Simulation summary

According to RPBE, Cl substituting for Ni at the coincidence interface of Si-terminated NiSi2(111) with O-terminated α-quartz SiO2(0001) (A = 0.88 nm² per solute, coincidence lattice of 7:4 surface meshes, azimuthal rotation 19.1°, SiO2 strained by 2.4% and 2.4%) (remark: not checked against measurements; an idealized interface, with no sites tried inside the SiO2; the partner has distorted; the solute relaxes over 1 Å off that site) has an energy change on moving the solute from a substitutional site in bulk NiSi2 to the most stable segregation site of -5.06 eV.